Simulation summary

Compound; Space group; System; Functional; Remark; Result
CoPtCu2; P4mm; (110) surface, 3.8 Å film; HISS; doubtful; degree of spin polarisation around EF -13.67 %
tetragonal MnFe2CoNi2; No. 99; (110) surface, 6.9 Å film; r²SCAN; -; "degree of spin polarisation around EF -57.69 %; maximum site-projected spin moment 4.007 μ_B"
tetragonal ZrTi2Pt9; No. 123; point defect Cr_Ti, 1 in 4; PBEsol; -; "degree of spin polarisation around EF 31.97 %; total spin moment ms of the cell 3.451 μ_B; maximum site-projected spin moment 3.179 μ_B"
tetragonal ZrCoPt2; No. 139; (100) surface, 3.9 Å film; r²SCAN; doubtful; degree of spin polarisation around EF -37.27 %
hexagonal CePdP; No. 194; -; PBEsol; -; "degree of spin polarisation around EF 75.44 %; maximum site-projected spin moment 0.738 μ_B"
rhombohedral gadolinium nickelate; No. 167; point defect N_O, 8.33% N; HSE06; -; "degree of spin polarisation around EF 99.99 %; total spin moment ms of the cell 31 μ_B; maximum site-projected spin moment 6.940 μ_B"
Hf2CoN2; I4/mmm; (001) surface, 5.8 Å film; LDA; doubtful; degree of spin polarisation around EF -1.72 %
monoclinic Hf6Fe5Ni; No. 12; point defect Zn_Fe (site 2 of 3), 1 in 10; r²SCAN; -; "degree of spin polarisation around EF 5.93 %; maximum site-projected spin moment 1.290 μ_B"